Computed values

tetragonal Zn₄MoTi₅ in No. 123 by HISS => calculated band gap Eg 0.00 eV
triclinic Hg₄Cd₂Se₃S₃ in No. 1 by MACE-MPA-0+D3(BJ) (machine-learned potential) => atomic volume 27.6 Å³/atom
CaMgCu in Pbcm, (100) surface, 17.1 Å film by HSEsol => electronic DOS in a window of about ±0.2 eV centered on the Fermi energy 0.490 states/eV per atom
orthorhombic Pd₂Mg in No. 62, (001) slab, 12.2 Å film by r²SCAN+SOC (remark: doubtful: it includes the strain energy of another functional's geometry) => surface energy per unit area 1.51 J m⁻²
rhombohedral In₃Se₄ in No. 166, tantalum substitutional on indium (Ta_{In}) (6-fold site), 16.7% Ta by r²SCAN+D3(BJ) => electronic DOS in a window of about ±0.4 eV centered on the Fermi energy 0.409 states/eV per atom
monoclinic Ag₅Pd₆Mg in No. 12, neutral palladium vacancy defect (Vac_{Pd}) (next to 6 Ag, 2 Mg and 4 Pd), 36-atom cell by DFT-r2SCAN => mean radial displacement of the defect's first coordination shell (positive outward) -0.026 angstrom, largest displacement magnitude among host-lattice atoms 0.052 angstrom
triclinic AlGa₅PSb₅ in No. 1, neutral antisite aluminum on the antimony sublattice (Al_{Sb}) (site 3 of 5), 24-atom cell, from the pure elements by optPBE-vdW (remark: doubtful: it includes the strain energy of another functional's geometry) => ΔEf 1.20 eV
laitakarite (Bi₄Se₃), tungsten substitutional on bismuth (W_{Bi}) (3-fold site), 1 in 16 by rVV10 (remark: doubtful: the moment doesn't fit the electron count, so bands are partly filled on this k-mesh) => net μ_spin per cell 2.797 Bohr magnetons, maximum site-projected spin moment 1.829 Bohr magnetons
tetragonal ordered Ba₀.₂₅Sr₀.₇₅S in No. 123, (110) slab, 6.1 Å film by r²SCAN+D3(BJ) => ionisation energy 4.42 eV
orthorhombic Bi₃AsS₆ in No. 36, selenium substitutional on sulfur (Se_{S}) (next to 1 As and 3 Bi), 1 in 24 by BEEF-vdW (remark: doubtful: it includes the strain energy of another functional's geometry) => substitution energy -0.03 eV
hexagonal Pt₃Fe in No. 194, neutral platinum vacancy defect (Vac_{Pt}), 24-atom cell by HISS => electronic DOS in a window of about ±0.4 eV centered on the Fermi energy 0.334 states/eV per atom, spin polarisation in the vicinity of the Fermi level -18.44 %, maximum site-projected spin moment 3.893 Bohr magnetons
hexagonal GaNi₂Ca in No. 194 by DFT-PBEsol => electronic DOS in a window of about ±0.2 eV centered on the Fermi energy 0.625 states/eV per atom, G_VRH 33.64 GPa, Hill Young's modulus EH 87.29 GPa, single-crystal elastic constant C11 179.5 GPa, single-crystal elastic constant C12 81.56 GPa, single-crystal elastic constant C13 22.58 GPa
monoclinic Ga₂Pd₆Sc in No. 12, (010) slab, 4.5 Å film by DFT-HSE06 => calculated band gap Eg 0.00 eV
tetragonal Nb₇SrO₉ in No. 123, neutral niobium vacancy defect (Vac_{Nb}) (site 1 of 3), 34-atom cell, from the pure elements by DFT-PBEsol => ΔEf 1.69 eV
tetragonal Cu₈CaAs₄ in No. 87 by r²SCAN+rVV10 => electronic DOS in a window of about ±0.4 eV centered on the Fermi energy 0.302 states/eV per atom
monoclinic GaZnMgPN₄ in No. 7 by DFT-HSE06 => avg. distance from Mg to its 4 NNs 2.055 angstrom, avg. distance from Zn to its 4 NNs 2.031 angstrom
TaSn3S4Se4 in Pm, sheet, 1 layer by rVV10 => enthalpy of formation -0.44 eV/atom
Pd2In3 in P-3m1 by MACE-MPA-0 (machine-learned potential) => atomic volume 20.6 Å³/atom
rhombohedral Eu₂PI in No. 166, neutral europium vacancy defect (Vac_{Eu}), 28-atom cell by DFT-PBEsol => mean radial displacement of the defect's first coordination shell (positive outward) 0.161 angstrom, largest displacement magnitude among host-lattice atoms 0.162 angstrom
monoclinic MoTa₄SSe₉ in No. 8, bismuth substitutional on selenium (Bi_{Se}) (site 9 of 9), 1 in 27 by OFR2 => electronic DOS in a window of about ±0.4 eV centered on the Fermi energy 0.658 states/eV per atom
tetragonal AlAuTi in No. 107, silicon substitutional on aluminum (Si_{Al}), 1 in 9 by DFT-PBEsol => substitution energy 0.15 eV
tetragonal Zn₃Mg₂S₄Se in No. 119, (100) slab, 3.9 Å film by PBEsol+D3(BJ) (remark: doubtful: it includes the strain energy of another functional's geometry) => surface energy per unit area 0.74 J m⁻²
orthorhombic InAgMg₂S₄ in No. 42 by GW (G0W0 from r²SCAN) => median optical excitation energy 7.815 eV
orthorhombic CuYSrSeTe₂ in No. 63, nickel substitutional on copper (Ni_{Cu}), 1 in 6 by PET-OMat-S (machine-learned potential) => substitution energy 0.46 eV